When N at the Σ3 (110) twist grain boundary in bcc W (1.17 solute atoms per nm²) is calculated with RPBE (remark: the same calculation in r2SCAN missed its lab check), the segregation energy from its most stable site in bulk W (negative if bound) (most stable site) is -1.56 eV.